Calculated properties

## a-Si₀.₆₉Y₀.₃₁O₁.₁₂₃N₀.₄₈₁
HSE results
remark: a learned potential made the glass
theoretical Eg including tail states: 4.729 eV

## amorphous Si61Y39 oxide
HSE results
remark: a learned potential made the glass
theoretical Eg including tail states: 5.841 eV

## a-Si₀.₈₅Sc₀.₀₉Ta₀.₀₆O₁.₄₉₃N₀.₃₂₈
HSE results
remark: a learned potential made the glass
theoretical Eg including tail states: 3.861 eV

## a-Si₀.₉₁Ti₀.₀₉O₁.₂₄N₀.₅₀₇
HSE results
remark: a learned potential made the glass
theoretical Eg including tail states: 3.266 eV

## amorphous La60Si40 oxide
HSE results
remark: a learned potential made the glass
theoretical Eg including tail states: 5.558 eV

## amorphous 84.4SiO₂-11.6Al₂O₃-4Ta₂O₅ (mol%)
HSE results
remark: a learned potential made the glass
theoretical Eg including tail states: 5.503 eV

## amorphous 92.5SiO₂-7.5Al₂O₃ (mol%)
HSE results
remark: a learned potential made the glass
theoretical Eg including tail states: 6.308 eV

## amorphous 90.7SiO₂-9.3Al₂O₃ (mol%)
r²SCAN results
remark: a learned potential made the glass
theoretical Eg including tail states: 4.941 eV

## amorphous 77.3SiO₂-22.7Ta₂O₅ (mol%)
HSE results
remark: a learned potential made the glass
theoretical Eg including tail states: 4.984 eV

## amorphous 29.8Al₂O₃-58.2SiO₂-12.1Ta₂O₅ (mol%)
r²SCAN results
remark: a learned potential made the glass
theoretical Eg including tail states: 4.078 eV

## amorphous 63MgO-21.2Al₂O₃-15.8SiO₂ (mol%)
HSE results
remark: a learned potential made the glass
theoretical Eg including tail states: 4.787 eV

## a-Si₀.₇₉Sc₀.₂₁O₁.₁₉₇N₀.₄₆₅
HSE results
remark: a learned potential made the glass
theoretical Eg including tail states: 4.315 eV

## a-Si₀.₉₃Ti₀.₀₇O₁.₂₆₃N₀.₄₉₁
HSE results
remark: a learned potential made the glass
theoretical Eg including tail states: 3.625 eV

## amorphous Si66La34 oxide
HSE results
remark: a learned potential made the glass
theoretical Eg including tail states: 5.879 eV

## a-La₀.₅₅Si₀.₄₅O₁.₀₇N₀.₄₃₇
HSE results
remark: a learned potential made the glass
theoretical Eg including tail states: 4.082 eV

## a-La₀.₅₁Si₀.₃₆Al₀.₁₃O₁.₂₂₂N₀.₃₀₅
HSE results
remark: a learned potential made the glass
theoretical Eg including tail states: 4.347 eV

## amorphous Si94Ti6 oxynitride with 12% N
HSE results
remark: a learned potential made the glass
theoretical Eg including tail states: 3.620 eV

## amorphous 79.5SiO₂-13.9Y₂O₃-6.6La₂O₃ (mol%)
HSE results
remark: a learned potential made the glass
theoretical Eg including tail states: 5.868 eV

## a-Si₀.₄₃La₀.₃₇Ta₀.₂O₀.₉₇₈N₀.₆₂₅
HSE results
remark: a learned potential made the glass
theoretical Eg including tail states: 3.866 eV

## a-Si₀.₇₇Al₀.₂₃O₁.₆₆₇N₀.₁₄₅
HSE results
remark: a learned potential made the glass
theoretical Eg including tail states: 5.555 eV

## a-Si₀.₈Sc₀.₂O₁.₃₃₅N₀.₃₇₇
HSE results
remark: a learned potential made the glass
theoretical Eg including tail states: 4.467 eV

## a-Ta₂₈.₅₇O₇₁.₄₃
HSE results
remark: a learned potential made the glass
theoretical gap including band-tail states: 4.88 eV

## amorphous 67.1SiO₂-24.2Ta₂O₅-8.7MgO (mol%)
r²SCAN results
remark: a learned potential made the glass
theoretical Eg including tail states: 3.817 eV

## a-Si₀.₆Ta₀.₂₆Y₀.₁₄O₁.₇₁N₀.₂₃₃
HSE results
remark: a learned potential made the glass
theoretical Eg including tail states: 4.225 eV